{"compound": "tetragonal barium iron tantalate (Ba2FeTaO6)", "space_group": "#123", "method": "HSE06", "remark": "not the ground state", "magnetization M [Bohr magnetons per atom]": 0.50}
{"compound": "RbEuSe2", "space_group": "R-3m", "method": "SevenNet-0 (machine-learned potential)", "lowest optical-branch frequency at the BZ center (negative for an imaginary mode) [cm-1]": 55.84}
{"compound": "trigonal Hf6CN2", "space_group": "#162", "method": "r2SCAN+SOC", "average volume per atom [Å³ per atom]": 15.7}
{"compound": "orthorhombic HfZr2Ni4Ge2Si2", "space_group": "#71", "method": "PBEsol", "lowest optical-branch frequency at the BZ center (negative for an imaginary mode) [cm-1]": 93.42}
{"compound": "rhombohedral Sc2InGaO6", "space_group": "#146", "method": "mBJ", "remark": "doubtful", "harmonic mean of the directional hole effective masses [mₑ]": 2.646}
{"compound": "orthorhombic In2GaP2As", "space_group": "#71", "method": "PET-OMat-S (machine-learned potential)", "average volume per atom [Å³ per atom]": 20.6}
{"compound": "monoclinic C2H6Zn", "space_group": "#14", "system": "at 2 GPa", "method": "LDA", "remark": "doubtful", "harmonic mean of the directional hole effective masses [mₑ]": 1.676}
{"compound": "orthorhombic Mg3NiO4", "space_group": "#65", "method": "PBEsol+SOC", "magnetization M [Bohr magnetons per atom]": 0.00}
{"compound": "orthorhombic Co6HfTaTiSi6", "space_group": "#42", "method": "PET-OMat-S (machine-learned potential)", "average volume per atom [Å³ per atom]": 13.0}
{"compound": "cubic Rb3NiH6", "space_group": "#225", "method": "HSE06", "heat of formation [eV per atom]": -0.11}
{"compound": "cubic Cr6SnP", "space_group": "#200", "method": "HSE06", "DOS within ~0.2 eV of EF [states/eV per atom]": 0.538, "elastic modulus C11 [GPa]": 110.7, "elastic modulus C12 [GPa]": 243.5, "elastic modulus C44 [GPa]": 73.12}
{"compound": "tetragonal CClSb", "space_group": "#107", "method": "rVV10", "heat of formation [eV per atom]": 1.03}
{"compound": "tetragonal Ti3Pd5", "space_group": "#123", "system": "at 5 GPa", "method": "r2SCAN", "average volume per atom [Å³ per atom]": 14.9}
{"compound": "orthorhombic cobalt distannide (CoSn2)", "space_group": "#70", "method": "r2SCAN", "DOS within ~0.4 eV of EF [states/eV per atom]": 0.510}
{"compound": "hexagonal ScPdSn", "space_group": "#189", "system": "+1% uniaxial strain along [0001]", "method": "PET-OMat-S (machine-learned potential)", "strain energy per atom [meV per atom]": 0.495, "uniaxial stress (tension positive) [GPa]": 0.793}
{"compound": "tetragonal Mg5La", "space_group": "#123", "method": "optPBE-vdW", "DOS within ~0.2 eV of EF [states/eV per atom]": 0.531}